First-principles data

compound  symmetry  case  theory  remark  result
bare (100)-oriented TiN surface  -  ordered monolayer of the carboxylic acid C3H6O2 (R-COOH → RCOO* + ½ H2, R = ethyl), 3.2 molecules per nm², 2 per cell  rev-vdW-DF2  -  average number of bonds formed with the substrate 2 per molecule; average adsorbate–substrate bond length d(O–Ti) 2.08 Å
a-In–Ga–Zn–O with cation ratio In:Ga:Zn = 1:1:4  -  Zn atom (neighbours O at 1.90, 1.93 and 2.01 Å; nearest metal Zn at 2.75 Å; 1.76 Å from the defect) at an O vacancy (charge +1; the missing O was bonded to 1 In and 2 Zn; nearest metals Zn at 1.8 Å, In at 1.9 Å, Zn at 1.9 Å, Zn at 2.9 Å and In at 3.0 Å)  r²SCAN  not checked against measurements; a learned potential made the glass; the isotropic part lacks core polarization; this form is never the stable one in HSE06  ⁶⁷Zn isotropic hf coupling 82.0 MHz; zinc-67 principal hyperfine parameter A of smallest magnitude 73.0 MHz; principal ⁶⁷Zn hyperfine coupling constant of intermediate magnitude 75.0 MHz; ⁶⁷Zn hyperfine tensor eigenvalue of greatest magnitude 98.0 MHz
Ru  P63/mmc, no. 194  freestanding 0.68-nm-thick (11-20)-oriented thin film, 5 atomic layers, 300 K, current along [0001]  r²SCAN  not checked against measurements; magnetic here, unlike the bulk, perhaps spuriously; functionals differ widely on its moments  ballistic-limit G/W 9.70 G₀/nm; G_ballistic/A 1.11 ×10¹⁵ S/m²; conductance per unit cross section relative to bulk in the ballistic limit 0.661; fraction of bulk conductivity at the same constant scattering time 0.406; relative contribution of the majority spin channel to the total ballistic conductance 50 %
the (41-54) twin boundary in WC-type TaN  -  -  r2SCAN + Landauer transport  this method missed its lab check on pure metals' clean boundaries; a lower structure may exist; sensitive to the cell, as the crystal has few channels  resistance-area product 67.0 fΩ m²; mean electron reflectivity 67.7 %; area-normalized Landauer conductance 0.01010 ×10¹⁵ S/m²
Ir(CH2CHCH2)3(g) + 9 O2(g) → Ir(s) + 9 CO2(g) + (15/2) H2(g)  -  -  r2SCAN+rVV10//rev-vdW-DF2  this method missed its lab check, putting depositions too far uphill  electronic reaction energy ΔE_r -35.62 eV; Δ_rG at 200 °C, p_i = 1 bar for every gas -40.14 eV; Δ_rG at 300 °C, p_i = 1 bar for every gas -40.86 eV; Δ_rG at 400 °C, p_i = 1 bar for every gas -41.60 eV
RuAl  Pm-3m, no. 221  freestanding 2.32-nm-thick (110)-oriented thin film, 11 atomic layers  r²SCAN  not checked against measurements; magnetic here, unlike the bulk, perhaps spuriously  E − E_bulk per atom at 0 K 0.175 eV/atom; (E − E_bulk)/A at 0 K (A the nominal surface area) 2.45 J m⁻²
Ca2Pd2Ga  C2/c, no. 15  r2SCAN structure, axes b < c < a  HSE06 + Boltzmann transport with a constant mean free path  the same calculation in r2SCAN missed its lab check; the mean Hall coefficient's sign depends on the scattering that is assumed; so anisotropic that a polycrystal's value can lie far from the mean  direction-averaged ordinary low-field Hall coefficient R_H at 295 K (negative for electrons) 5.58 ×10⁻¹⁰ m³/C
wurtzite Al0.75Sc0.25N with Y on 8.33% of the cation sites  -  (0001) film at +1% biaxial strain, one quasi-random Al32Sc12Y4N48 cell, single domain  GGA-PBEsol  not checked against measurements  e33 2.84 C/m²; e31 -0.75 C/m²; e15 -0.24 C/m²; effective thin-film piezoelectric coefficient e31,f -2.72 C/m²
alpha-quartz SiO2(0001) bearing 9.7 geminal silanol groups per square nanometer  -  In atom (bonded to 3 C, and to O of the surface) of intact adsorbed InMe3, coverage 0.70 per nm²  HSE06 ΔSCF on r2SCAN+rVV10 geometries  its lab check passed, but had no case like this; its calibration, in a metal, may not carry over  In 3d5/2 core-level binding energy (CLBE, from the surface's pre-adsorption vacuum level, aligned to one measured peak) 449.47 eV
missing O atom with 2 H atoms added, near the boundary of amorphous SiO2 on amorphous InGaZnO4  -  6.4 Å into the amorphous InGaZnO4 from interface 1  r²SCAN  one site in one model; a nearby site is lower; a lower state of another sort isn't counted; a lower structure may be missing; the passivant doesn't stay bonded at the defect; includes a wider rearrangement of the stack; an unsure charge correction; its depth differs with its charge; not checked against measurements  E_B (bound if positive) relative to 2 separate interstitial H atoms at 6.0 Å in a-InGaZnO4, for E_F = E_VBM(a-InGaZnO4) 0.17 eV; energy gained by binding 2 separate interstitial H atoms from 6.0 Å into a-InGaZnO4 (positive if bound), E_F at the middle of the a-InGaZnO4 band gap 0.17 eV; E_bind (>0 if bound) with respect to 2 separate H_i at 6.0 Å inside a-InGaZnO4, E_F at the a-InGaZnO4 conduction-band minimum 0.17 eV
HCl* → Cl* + H* on Cl-precovered Mo(110) (8.0 Cl atoms/nm²)  -  1.12 nm² cell  rev-vdW-DF2  not checked against measurements; the layer rearranges into a higher form than its reference, and a lower one may exist  energy change of the surface reaction, each species adsorbed on its own -1.38 eV
alpha-Al2O3  R-3c, no. 167  C(Al)–F(O) center, charge 0, C1 symmetry, local vibrational mode: the 2nd highest of 2  PBEsol at r2SCAN's lattice  its lab check passed, but had no case like this; may lie within the host's longitudinal optical band  ν_harm 882 cm⁻¹
β-Si3N4(10-10) with NH2 and NH coverages of 4.5 and 4.5 nm⁻²  -  etch step (*N)3Si(NH2) + HF(g) → (*N)3SiF + NH3(g) (HF replacing NH2, with a neighbouring group of the surface as the proton's relay), 1.32 nm² cell  RPBE//r2SCAN+rVV10  r2SCAN+rVV10 missed its lab check on barriers; a higher saddle may lie on the way; the saddle covers only part of the step  E_a (from the adsorbed state) 0.79 eV; E_TS (relative to separated reactants) 0.27 eV; reverse barrier height measured from the adsorbed product state 1.48 eV
zinc blende GaN with Sc on 25% of the cation sites  -  stress-free, one quasi-random Ga36Sc12N48 cell  r2SCAN+rVV10  -  unit-cell edge length a 4.583 Å
shorted SrRuO3(001)/PbTiO3(001)/SrRuO3(001) MFM stack (tetragonal P4mm ferroelectric, SrO electrode termination)  -  17 cation planes thick, ending in TiO2, cubic perovskite SrRuO3 strained to fit the film, abrupt single-domain model, with Sn in place of all the outermost cations at its top interface, polarized away from the top interface  PBEsol with a finer k-mesh on r2SCAN+rVV10 geometries  the same calculation in HSE06 missed its lab check; sensitive to spin; carriers spilled into the film in r2SCAN+rVV10, so barriers and fields reflect a pinned band edge, not the interface  E_C − E_F at the interface that the polarisation points away from 1.00 eV; electron barrier Φ_e at the interface with positive bound polarization charge -0.16 eV; hole barrier Φ_h at the interface with negative bound polarization charge 0.61 eV; hole injection barrier at the electrode to which the polarization points 1.77 eV
reaction CoF2(OH)(g) + e⁻ → CoF2⁺(g) + OH(g) + 2e⁻  -  -  B2GP-PLYP-D3(BJ)//ωB97X-D3(BJ)  not checked against measurements  thermodynamic threshold (T = 0 K) 13.23 eV
decomposition of adsorbed cyclic CH(SiH2)CHCHCHCH to adsorbed cyclopentadienyl and adsorbed SiH2 on the silicon-terminated (011) surface of PtSi (axes ordered b < a < c)  -  -  harmonic transition-state theory on optB88-vdW//rev-vdW-DF2  the same calculation in rev-vdW-DF2 missed its lab check on barriers; a much lower path may exist  log10(k_f/s⁻¹) at 200 °C 1.7; log10(k_f/s⁻¹) at 300 °C 3.9; log10(k_f/s⁻¹) at 400 °C 5.4; log10 of the reverse rate constant in s⁻¹ at 300 °C, per site at unit coverages 8.5
CaBe2Ge2-type LaIr2Si2  -  r2SCAN structure  r2SCAN + Boltzmann transport with a constant mean free path  this method missed its lab check; so anisotropic that a polycrystal's value can lie far from the mean  initial slope dρ_H/dB of the ordinary Hall resistivity for B ∥ a at 295 K (negative if electron-like) 3.51 ×10⁻¹⁰ m³/C; 295 K low-field ordinary Hall coefficient (B along c, electrons negative, holes positive) 0.626 ×10⁻¹⁰ m³/C; direction-averaged ordinary low-field Hall coefficient R_H at 295 K (negative for electrons) 2.55 ×10⁻¹⁰ m³/C
ZnS(1 1 1) surface  F-43m, no. 216  18.7 Å slab, with a stepped cut in a cell of 7.63 × 7.63 Å at 60°, on one of the slab's two faces, for the S atom 0.10 Å below the outermost atom  r²SCAN  may depend on the slab's thickness  q_Bader -0.85 e; shortest S-Zn interatomic distance 2.225 Å
monoclinic ZrO2  P21/c, no. 14  point defect Cu(Zr), with the pure elements as reservoirs  HSE  a hybrid suits this metal reservoir poorly; not checked against measurements  defect formation energy at the valence band maximum (q = -2) 14.85 eV; defect formation energy at the valence band maximum (q = -3) 19.00 eV
amorphous In-Zn oxide (In:Zn = 1:2)  -  O atom (of a hydroxyl; neighbours In at 2.09 Å (which has 5 O), In at 2.17 Å (6 O); H at 0.980 Å; 0.98 Å from the defect) at interstitial H (charge +1; as a hydroxyl; nearest metals Zn at 2.3 Å, In at 2.6 Å, In at 2.8 Å, In at 2.9 Å and Zn at 3.2 Å)  LAK on r2SCAN geometries  such values missed their lab check; a learned potential made the glass; the sign means little, as η is near 1  ¹⁷O NMR quadrupolar coupling parameter C_Q 6.05 MHz; quadrupolar asymmetry parameter η_Q 0.92
interstitial C at the (101)[010] symmetric tilt grain boundary in θ-CuAl2  -  1.08 solute atoms per nm²  LAK + Landauer transport  the same calculation in r2SCAN missed its lab check on pure metals' clean boundaries; a lower structure of the clean boundary exists  ΔRA relative to the clean boundary 0.060 fΩ m²; resistance-area product 0.738 fΩ m²; mean electron reflectivity 41.4 %; area-normalized Landauer conductance 0.5608 ×10¹⁵ S/m²
the gas-phase reaction AgEt → Ag + Et  -  -  PBE0-D3(BJ)  -  Ag-C bond distance to the departing ligand in the reactant complex 2.109 Å; cumulative Wiberg-Mayer bond order of the leaving ligand to the remaining fragment 0.92; relaxed force constant of the bond that breaks 152 N/m; net Bader charge on the leaving group in the reactant -0.16 e; electronic dissociation energy to unrelaxed fragments 181 kJ mol⁻¹
a single Zn adatom on Co(0001)  -  -  transition-state theory on RPBE  the same calculation in r2SCAN+rVV10 missed its lab check on barriers; only a scale, as the barrier is under 3 kT  hopping rate per path in the easiest direction at 25 °C 2.1e+11 s⁻¹; hopping rate per path in the easiest direction at 100 °C 3e+11 s⁻¹; hopping rate per path in the easiest direction at 250 °C 4.6e+11 s⁻¹; hopping rate per path in the easiest direction at 400 °C 5.8e+11 s⁻¹